orthorhombic Mg19OsS20 (space group Pmmm) | r²SCAN+rVV10 | mass per unit volume 3.11 g/cm^3 | decomposition energy ΔEd (compound minus competing phases) 61 meV/atom | cohesive energy (E_coh) 4.19 eV atom⁻¹
monoclinic GeSeS (space group P21/c) | r²SCAN+D4 | mass per unit volume 3.89 g/cm^3 | decomposition energy ΔEd (compound minus competing phases) 6 meV/atom; vs experiment: GeSeS (α): density = 4 g/cm³